IrCoAl2 (#123) (+1.6% uniaxial strain along [100]) was studied in LDA, where its calculated band gap equals 0.00 eV.
Within HSE06@PBE, KSrBr3 (#127) is found to have a calculated band gap of 5.05 eV.